## BN in the cubic F-43m structure with 3.12% of the B atoms replaced by Zn (2.7×10²¹ cm⁻³), periodic charge-neutral doping, pristine r2SCAN lattice constants, SOC not included
TASK on r2SCAN geometries results
remark: not checked against measurements; its carriers are neither clearly free nor bound
dopant-induced CB edge shift (host-core reference): 0.121 eV
Bloch spectral weight of the CB edge: 96 %
Zn-projected weight of the conduction-band edge: 4.7 %
CB edge exchange splitting (minority spin minus majority spin): 0.006 eV

## 4H-SiC (space group P6₃mc) with 1.56% of the C atoms replaced by Bi (7.6×10²⁰ cm⁻³), ordered neutral h-site dopants, 4 Si neighbors, undoped-host lattice (r2SCAN), site sym. 3m, w/o SOC
HSE06 on r2SCAN geometries results
remark: not checked against measurements; another form is close in energy, and other methods may prefer it
dopant-induced CB edge shift (host-core reference): -0.101 eV
Bloch spectral weight of the CB edge: 85 %
Bi-projected weight of the conduction-band edge: 2.1 %

## Mn-substituted ZnO (P63mc, Zn-site dopant fraction 6.25%, dopant concentration 2.6×10²¹ cm⁻³), periodic charge-neutral doping, pristine r2SCAN lattice constants, SOC not included
r2SCAN results
remark: not checked against measurements
dopant-induced CB edge shift (host-core reference): 0.068 eV
Bloch spectral weight of the CB edge: 98 %
Mn-projected weight of the conduction-band edge: 2.4 %
CB edge exchange splitting (minority spin minus majority spin): 0.083 eV

## heavily doped CdTe (F-43m) with 1.56% substitution of Te by Sb ([Sb] = 2.3×10²⁰ cm⁻³), ordered neutral dopants, r2SCAN+rVV10 lattice parameters of the pristine host, spin-orbit coupling neglected
r2SCAN results
remark: not checked against measurements; its carriers are neither clearly free nor bound
dopant-induced CB edge shift (host-core reference): 0.028 eV
Bloch spectral weight of the CB edge: 100 %
Sb-projected weight of the conduction-band edge: 0.7 %

## V-doped Si (Fd-3m, 3.12 at.% substitutional V, 1.5×10²¹ cm⁻³), periodic charge-neutral doping, pristine r2SCAN lattice constants, SOC not included
r2SCAN results
remark: not checked against measurements; its carriers are neither clearly free nor bound
dopant-induced CB edge shift (host-core reference): 0.116 eV
Bloch spectral weight of the CB edge: 61 %
V-projected weight of the conduction-band edge: 19 %
CB edge exchange splitting (minority spin minus majority spin): -0.055 eV

## 4H-SiC (space group P6₃mc) with 1.56% of the Si atoms replaced by Zn (7.6×10²⁰ cm⁻³), ordered neutral h-site dopants, 4 C neighbors, undoped-host lattice (r2SCAN), site sym. 3m, w/o SOC
LAK on r2SCAN geometries results
remark: not checked against measurements; another form is close in energy, and other methods may prefer it
dopant-induced CB edge shift (host-core reference): 0.068 eV
Bloch spectral weight of the CB edge: 98 %
Zn-projected weight of the conduction-band edge: 0.5 %
CB edge exchange splitting (minority spin minus majority spin): 0.008 eV

## osmium-doped 2H-WS2 (P63/mmc) at a doping level of 7.7×10²⁰ atoms/cm³ (4.17% W-site substitution), bulk van der Waals crystal, ordered neutral dopants, lattice fixed at undoped-host r2SCAN+rVV10 values, mm2 (C2v) site, without spin-orbit coupling
r2SCAN on r2SCAN+rVV10 geometries results
remark: not checked against measurements
dopant-induced CB edge shift (host-core reference): -0.071 eV
Bloch spectral weight of the CB edge: 82 %
Os-projected weight of the conduction-band edge: 5.6 %

## zirconium-doped 2H-WS2 (P63/mmc) at a doping level of 7.7×10²⁰ atoms/cm³ (4.17% W-site substitution), layered crystal in bulk form, neutral dopant superlattice, r2SCAN+rVV10 cell parameters of the undoped host, SOC excluded
HSE06 on r2SCAN+rVV10 geometries results
remark: not checked against measurements
dopant-induced CB edge shift (host-core reference): 0.048 eV
Bloch spectral weight of the CB edge: 96 %
Zr-projected weight of the conduction-band edge: 0.5 %

## BN in the cubic F-43m structure with 3.12% of the B atoms replaced by Mg (2.7×10²¹ cm⁻³), periodic charge-neutral doping, pristine r2SCAN lattice constants, SOC not included
LAK on r2SCAN geometries results
remark: not checked against measurements; its carriers are neither clearly free nor bound
dopant-induced CB edge shift (host-core reference): 0.016 eV
Bloch spectral weight of the CB edge: 97 %
Mg-projected weight of the conduction-band edge: 2.1 %
CB edge exchange splitting (minority spin minus majority spin): 0.001 eV

## SiC (polytype 3C, space group F-43m, dopant Tl, Si-site dopant occupancy 3.12%, concentration 1.5×10²¹ cm⁻³), periodic charge-neutral doping, pristine r2SCAN lattice constants, SOC not included
LAK on r2SCAN geometries results
remark: not checked against measurements; its carriers are neither clearly free nor bound
dopant-induced CB edge shift (host-core reference): 0.143 eV
Bloch spectral weight of the CB edge: 94 %
Tl-projected weight of the conduction-band edge: 3.0 %
CB edge exchange splitting (minority spin minus majority spin): 0.001 eV

## P6₃mc phase of GaN with 1.39% of its gallium atoms replaced by calcium (6.1×10²⁰ cm⁻³), periodic charge-neutral doping, pristine r2SCAN lattice constants, SOC not included
r2SCAN results
remark: not checked against measurements; its carriers are neither clearly free nor bound
dopant-induced CB edge shift (host-core reference): 0.049 eV
Bloch spectral weight of the CB edge: 98 %
Ca-projected weight of the conduction-band edge: 0.1 %
CB edge exchange splitting (minority spin minus majority spin): 0.007 eV

## N_Se-substituted γ-InSe (R3m) at an N fraction of 6.25% on the Se site, 1.1×10²¹ cm⁻³, layered bulk, periodic neutral impurities, site with 3 In neighbors in the layer's upper half (z), cell held at the host r2SCAN+rVV10 lattice, point group 3m at the dopant, SOC neglected
TASK on r2SCAN+rVV10 geometries results
remark: not checked against measurements; another form is close in energy, and other methods may prefer it; its carriers are neither clearly free nor bound
dopant-induced CB edge shift (host-core reference): -0.199 eV
Bloch spectral weight of the CB edge: 83 %
N-projected weight of the conduction-band edge: 4.8 %
CB edge exchange splitting (minority spin minus majority spin): 0.040 eV